Computed values

We ran r²SCAN on lutetium niobate [Cmcm, #63] (remark: doubtful) and found that its hole effective mass (harmonic mean over directions) is 2.150 m₀.

We ran BLYP on BaCdO6SrTe [Cm, #8] (remark: doubtful) and found that its hole effective mass (harmonic mean over directions) is 2.381 m₀.

We ran r²SCAN on Cd3HgS3Te [Pc] and found that its hole effective mass (harmonic mean over directions) is 0.303 m₀, its Γ-point frequency of the computational cell's topmost phonon branch is 282.0 cm-1 and its mixing energy relative to Hg4S3Te and Cd4S3Te in the Pmn21 structure is 2.165 meV per atom.

We ran GGA-PBEsol on At2Cs2Na2O [I4/mmm, #139] (remark: doubtful) and found that its hole effective mass (harmonic mean over directions) is 1.458 m₀.

When magnesium hexafluorostannate [Fm-3m, #225] is calculated with GGA-PBEsol (remark: doubtful), the hole effective mass (harmonic mean over directions) is 2.812 m₀.

We ran r²SCAN on Cu2GeMgS2Te2 [Fmm2, #42] (remark: doubtful) and found that its hole effective mass (harmonic mean over directions) is 0.337 m₀.

We ran GGA-PBEsol on Ba4Sr2ZrO8 [I4/mmm] and found that its hole effective mass (harmonic mean over directions) is 0.893 m₀, its G_VRH is 44.66 GPa, its aggregate Young's modulus Y (VRH) is 113.9 GPa, its Γ-point frequency of the computational cell's topmost phonon branch is 548.7 cm-1, its mixing energy relative to Sr6ZrO8 and Ba6ZrO8 in the Fm-3m structure is 28.67 meV per atom and its ν_VRH is 0.275.

When Ga3O8ScZn2 [R-3m, #166] is calculated with TASK, the hole effective mass (harmonic mean over directions) is 1.484 m₀.

We ran r²SCAN+D4 on Br4Cs3Fr2H [Cm, #8] (remark: doubtful) and found that its hole effective mass (harmonic mean over directions) is 2.787 m₀.

We ran GGA-PBEsol on CsSnH [P21/m] and found that its hole effective mass (harmonic mean over directions) is 1.230 m₀, its G_VRH is 5.90 GPa, its aggregate Young's modulus Y (VRH) is 15.25 GPa, its ν_VRH is 0.292 and its aggregate compressional wave velocity V_P is 2.150 km/s.

We ran GGA-PBEsol on Al3AsP2 [P-4m2, #115] and found that its hole effective mass (harmonic mean over directions) is 0.323 m₀, its G_VRH is 43.55 GPa, its aggregate Young's modulus Y (VRH) is 111.0 GPa, its elastic stiffness c11 is 148.8 GPa and its elastic stiffness c12 is 34.94 GPa.

We ran DFT-LDA on Li2O4PTl [I-42m, #121] (remark: doubtful) and found that its hole effective mass (harmonic mean over directions) is 0.874 m₀.

When ordered Al0.5Ga1.5SSe2 [Cm, #8] is calculated with r²SCAN, the hole effective mass (harmonic mean over directions) is 0.465 m₀, the Γ-point frequency of the computational cell's topmost phonon branch is 476.1 cm-1 and the mixing energy relative to Ga2SSe2 and Al2SSe2 in the I41md structure is 1.715 meV per atom.

When H6Mg2Sr [P-31m, #162] is calculated with HSE (remark: doubtful), the hole effective mass (harmonic mean over directions) is 0.893 m₀.

When ordered AlAs0.5Sb0.5 [Pmm2, #25] is calculated with TASK, the hole effective mass (harmonic mean over directions) is 0.298 m₀.

We ran mTASK on AsO8VY2 [I-4m2, #119] (remark: doubtful) and found that its hole effective mass (harmonic mean over directions) is 4.172 m₀.